Simulation summary

| Compound | Space group | System | Functional | Theoretical band gap [eV] |
|---|---|---|---|---|
| BaSrAgBi | F-43m | +4.5% biaxial strain in the (111) plane | HISS | 0.23 |
| Na₂SrOsO₆ | Fm3̄m, no. 225 | - | DD-RSH-CAM | 2.59 |